Computed values

PET-OMat-S (machine-learned potential) predicts that CaMg4Yb (P-6m2) has a Voigt–Reuss–Hill shear modulus of 19.58 GPa, a Young's modulus (Voigt–Reuss–Hill average) of 49.47 GPa, an elastic stiffness constant C11 of 63.41 GPa, an elastic stiffness constant C12 of 22.75 GPa, an elastic stiffness constant C13 of 20.02 GPa and an elastic stiffness constant C33 of 61.15 GPa. MACE-MPA-0 (machine-learned potential) predicts that hexagonal Y₄P₂S₃ (P6̄m2) has a Voigt–Reuss–Hill shear modulus of 25.17 GPa, a Young's modulus (Voigt–Reuss–Hill average) of 67.39 GPa, an elastic stiffness constant C11 of 115.5 GPa, an elastic stiffness constant C12 of 66.02 GPa, an elastic stiffness constant C13 of 37.09 GPa and an elastic stiffness constant C33 of 118.3 GPa. PET-OMat-S (machine-learned potential) predicts that Zr2Nb2WC5 (R-3m) has a Voigt–Reuss–Hill shear modulus of 162.6 GPa, a Young's modulus (Voigt–Reuss–Hill average) of 404.5 GPa, an elastic stiffness constant C11 of 468.0 GPa, an elastic stiffness constant C12 of 150.5 GPa, an elastic stiffness constant C13 of 170.7 GPa and an elastic stiffness constant C33 of 448.2 GPa. PET-MAD-S 1.6 (machine-learned potential) predicts that Al5InN6 (P4/mmm) has a Voigt–Reuss–Hill shear modulus of 167.0 GPa, a Young's modulus (Voigt–Reuss–Hill average) of 407.0 GPa, an elastic stiffness constant C11 of 534.4 GPa, an elastic stiffness constant C12 of 44.77 GPa, an elastic stiffness constant C13 of 165.3 GPa and an elastic stiffness constant C33 of 355.7 GPa. PET-OMat-S (machine-learned potential) predicts that Au3Zn (Pm-3m) has a Voigt–Reuss–Hill shear modulus of 17.16 GPa, a Young's modulus (Voigt–Reuss–Hill average) of 49.24 GPa, an elastic stiffness constant C11 of 137.1 GPa, an elastic stiffness constant C12 of 119.7 GPa, an elastic stiffness constant C44 of 26.90 GPa and a ν_H of 0.435. PET-OMat-S (machine-learned potential) predicts that monoclinic PtNi₂PdGe₂Si₂ (Pm) has a Voigt–Reuss–Hill shear modulus of 55.59 GPa, a Young's modulus (Voigt–Reuss–Hill average) of 147.6 GPa, a ν_H of 0.328, an isotropic aggregate V_P of 4.936 km/s, a v_t (polycrystal) of 2.498 km/s and an elastic-constant Debye temperature T_D of 342.3 K. SevenNet-0 (machine-learned potential) predicts that CsCl-type IrAl has a Voigt–Reuss–Hill shear modulus of 30.02 GPa, a Young's modulus (Voigt–Reuss–Hill average) of 86.41 GPa, an elastic stiffness constant C11 of 258.1 GPa, an elastic stiffness constant C12 of 226.1 GPa, an elastic stiffness constant C44 of 45.74 GPa and a ν_H of 0.439. EAM (force field) predicts that tetragonal TaWCo₆ (P4/mmm) has a Voigt–Reuss–Hill shear modulus of 53.57 GPa, a Young's modulus (Voigt–Reuss–Hill average) of 148.3 GPa, an elastic stiffness constant C11 of 234.8 GPa, an elastic stiffness constant C12 of 193.1 GPa, an elastic stiffness constant C13 of 207.8 GPa and an elastic stiffness constant C33 of 232.8 GPa. PET-OMat-S (machine-learned potential) predicts that TiNiSi2 (P4/mmm) has a Voigt–Reuss–Hill shear modulus of 51.48 GPa, a Young's modulus (Voigt–Reuss–Hill average) of 138.0 GPa, an elastic stiffness constant C11 of 188.1 GPa, an elastic stiffness constant C12 of 138.7 GPa, an elastic stiffness constant C13 of 107.7 GPa and an elastic stiffness constant C33 of 214.1 GPa. PET-MAD-S 1.6 (machine-learned potential) predicts that monoclinic NaCu₃S₂ (C2/m) has a Voigt–Reuss–Hill shear modulus of 17.04 GPa, a Young's modulus (Voigt–Reuss–Hill average) of 45.82 GPa, a ν_H of 0.344, an isotropic aggregate V_P of 3.915 km/s, a v_t (polycrystal) of 1.907 km/s and an elastic-constant Debye temperature T_D of 251.0 K. GFN1-xTB (tight binding) predicts that trigonal Al₃P₂As (P3m1) has a Voigt–Reuss–Hill shear modulus of 34.53 GPa, a Young's modulus (Voigt–Reuss–Hill average) of 88.83 GPa, an elastic stiffness constant C11 of 123.6 GPa, an elastic stiffness constant C12 of 46.45 GPa, an elastic stiffness constant C13 of 38.03 GPa and an elastic stiffness constant C33 of 131.4 GPa. MACE-MPA-0 (machine-learned potential) predicts that orthorhombic NbTi₃O₈ (Cmmm) has a Voigt–Reuss–Hill shear modulus of 84.71 GPa and a Young's modulus (Voigt–Reuss–Hill average) of 220.9 GPa.